## rock-salt InAs (space group Fm-3m), Ir-on-In substitution, substituted fraction x = 1/16
DFT-HSE06 results
electronic DOS in a window of about ±0.4 eV centered on the Fermi energy: 0.435 states/eV per atom

## Ca-Zn compound Ca2Zn3 (space group Immm), Al-on-Zn substitution (site 1 of 2), Al doping level: 16.7%
DFT (LDA) results
electronic DOS in a window of about ±0.4 eV centered on the Fermi energy: 0.525 states/eV per atom

## CrIr3 (space group Pm-3m), Au substituting for Ir, 1 in 24
BEEF-vdW results
electronic DOS in a window of about ±0.4 eV centered on the Fermi energy: 0.807 states/eV per atom
spin polarization around the Fermi energy: 37.91 %
highest spin magnetic moment among all atomic sites: 2.005 μB

## Nb2Mo4IrAl (space group Pm), neutral Nb vacancy (site 1 of 2), 32-atom cell
mBEEF results
electronic DOS in a window of about ±0.4 eV centered on the Fermi energy: 0.893 states/eV per atom

## titanium selenide Ti3Se5 (space group P-1)
BEEF-vdW results
electronic DOS in a window of about ±0.4 eV centered on the Fermi energy: 0.655 states/eV per atom

## calcium iridium oxide Ca5Ir3O12 (space group P-62m), Ga-on-Ca substitution (6-fold site), substituted fraction x = 1/10
HSEsol results
electronic DOS in a window of about ±0.4 eV centered on the Fermi energy: 0.266 states/eV per atom

## Zn-Sn compound ZnSn2 (space group I4/mcm), Ga-on-Zn substitution, substituted fraction x = 1/8
optPBE-vdW results
electronic DOS in a window of about ±0.4 eV centered on the Fermi energy: 0.459 states/eV per atom

## Ca-Ag-Cu compound CaAgCu4 (space group F-43m), neutral Cu on the Ag site, simulation box of 24 atoms
mTASK results
electronic DOS in a window of about ±0.4 eV centered on the Fermi energy: 0.356 states/eV per atom